Calculated properties

formula	symmetry	case	theory	remark	result
Ag(111) (clean surface)	-	ordered monolayer of the phosphonic acid C18H39O3P (R-PO(OH)2 → RPO3* + H2, R = octadecyl), 3.47 molecules per nm², 1 per cell	rev-vdW-DF2	this kind of calculation missed its lab check	monolayer thickness (from the uncoated surface's top atom to the molecules', not counting H) 17.9 Å
anatase TiO2:Ga,Mo (2 Ga and 1 Mo at Ti sites, 16-formula-unit cell)	-	lowest arrangement found, stress-free	DFT-LDA	the same calculation in r2SCAN+rVV10 missed its lab check; these methods wrongly put other TiO2 phases below rutile	energy relative to the rutile phase 6.9 meV per formula unit
reaction SiF3(SiH(SiH3)2) + H2O → SiF3(OH) + SiH2(SiH3)2 in aqueous solution	-	undissociated molecules at 1 mol/L in pure water, no explicit solvent	DLPNO-CCSD(T)/CBS//B3LYP-D4 plus ωB97M-V/SMD solvation	checked against only a few measurements	Gibbs energy of reaction at 25 °C -112.3 kJ/mol
non-crystalline In-Ga oxide of metal composition In:Ga = 1:5	-	O atom (bonded to 1 In and 2 Ga; 2.97 Å from the defect) at an O vacancy (charge +2; the missing O was bonded to 1 In and 2 Ga; nearest metals Ga at 2.2 Å, In at 2.3 Å, Ga at 2.7 Å, Ga at 2.9 Å and Ga at 3.3 Å)	r2SCAN meta-GGA	not checked against measurements; a learned potential made the glass; without the cell's charged background, about 0.2 eV higher per unit of positive charge; with the core hole its sign may differ	initial-state O 1s binding-energy shift (relative to its element's mean in the defect-free film) -0.09 eV; initial-state O 1s binding-energy shift (relative to the same atom without the defect) 0.37 eV
N_O with added H near the a-SiO2/a-InGaZnO4 interface	-	1.3 Å into the amorphous SiO2 from interface 1	r2SCAN meta-GGA	one site in one model; shallow levels aren't counted	stable charge across the gap of amorphous InGaZnO4 0.00 e
tetragonal niobium arsenide (NbAs)	I41md, No. 109	suspended (112)-oriented film, 0.68 nm in thickness,, 6 atomic layers, unlike faces with the top one Nb-terminated, with 3.2 H atoms/nm² adsorbed in an ordered layer on the top face	PBEsol on rescaled r2SCAN geometries	not checked against measurements	adsorption energy per H atom (against ½ H2, negative if bound, without zero-point energy) -1.07 eV
hafnon (hafnium orthosilicate)	-	hydrogen interstitial adjacent to an yttrium-on-hafnium substitution, charge +1, spin 1/2, about C1 symmetry, nucleus: H with 1 O at 0.99 Å and 1 Y at 2.62 Å, part of the defect, 2.61 Å from the atom with the most spin	PBEsol on HSE06 geometries	-	isotropic ¹H hyperfine coupling a 0.23 MHz; axial ¹H hyperfine coupling b (A∥ = a + 2b) 1.71 MHz; net spin on the atom (in its Voronoi cell) 0.001 electrons
monoclinic hafnium dioxide	-	titanium-on-hafnium substitution adjacent to a tin-on-hafnium substitution, charge -1, spin 1/2, about C1 symmetry, nucleus: Sn with 6 O at 2.02 to 2.20 Å, part of the defect, 3.18 Å from the atom with the most spin	PBEsol on HSE06 geometries	the isotropic part lacks core polarization	isotropic ¹¹⁹Sn hyperfine coupling a -2148 MHz; axial ¹¹⁹Sn hyperfine coupling b (A∥ = a + 2b) -0.49 MHz
hexagonal 4H-SiC(0001) with one OH per top-layer Si	-	ordered monolayer of the silanetriol C2H8O3Si (O-H* + R-Si(OH)3 → O-Si(OH)2R* + H2O, R = ethyl), 3.49 molecules per nm², 2 per cell	rev-vdW-DF2	this kind of calculation missed its lab check; on the hexagonally stacked one of this polytype's two terraces; such changes were mostly too negative; the silanes aren't cross-linked; the uncoated slab has two close forms, which differ in work function	change in work function on coating (the step in the vacuum level, with no band bending) 0.51 eV
dissociation of adsorbed N2H4 into 2 adsorbed NH2 on Ir(211) at a F precoverage of 12.8 nm⁻²	-	1.09 nm² cell	optB88-vdW//rev-vdW-DF2	the same calculation in rev-vdW-DF2 missed its lab check on clean surfaces' barriers; the layer rearranges into a higher form than its reference, and a lower one may exist; any barrier to entering the layer is left out	energy of the transition state relative to the gas-phase reactant -2.14 eV
H-covered AlN(000-1)	-	reaction Mg(C5H5)2(g) + H* → MgC5H5* + C5H6(g) (exchange with a surface group; the molecule's C atom bonds to the surface group's H atom, and the rest of the molecule stays on the surface) at a surface N atom, H on three top atoms in four, 1.00 nm² cell	ωB97M-V//r2SCAN+rVV10	not checked against measurements	adsorption energy before reaction (negative if bound) -1.09 eV; reaction energy (from the separated reactants to the adsorbed products, before desorption) -0.76 eV; desorption energy of the gaseous product 0.66 eV
molybdenite (molybdenum(IV) sulfide)	P63/mmc, No. 194	oxygen-on-sulfur substitution adjacent to a fluorine-on-sulfur substitution, 2H polytype, at the measured lattice, charge 0, Cs symmetry, local vibrational mode: the 3rd highest of 4	DFT (PBEsol)	-	harmonic wavenumber 499 cm-1
a shorted capacitor of tetragonal (P42/nmc) HfO2 (100) between RuAl(110) electrodes	-	8 cation planes thick, clamped to the polar phase's lattice, pseudocubic indices, fourfold axis in the plane along the polar phase's long axis, CsCl-type RuAl strained to fit the film, abrupt single-domain model	r2SCAN+rVV10	not checked against measurements; the film's middle turned polar	energy relative to the same capacitor with a polar film 23 meV per formula unit
Mo_i in amorphous MgAl2O4	-	charge 0, mean over cells' lowest sites	r2SCAN meta-GGA	a learned potential made the glass	Bader charge of Mo 0.08 e; net spin moment 2 μB
amorphous SiOₓ with x = 1.5 (modelled as Si44O66)	-	one triplet O2 molecule, at one cell's lowest site, centred 2.83 Å from the nearest atom of the undisturbed glass, closest contact O to O 2.88 Å, at rest	r2SCAN+rVV10	the glass is a bond-switching model; the search can miss sites where the gas takes an electron or reacts	Bader charge of the molecule -0.02 e; share of the free molecule's spin that stays on it 0.99; bond length in the molecule 1.224 Å; largest displacement of an atom of the glass 0.07 Å; strain energy of the glass 0.01 eV
gas-phase dissociative ionization e⁻ + Sb(SiMe3)Cl2 → Sb(SiMe3)Cl⁺ (rearranged) + Cl + 2 e⁻	-	-	r2SCAN-D4//ωB97X-D3(BJ)	not checked against measurements	thermochemical threshold energy at 0 K 10.67 eV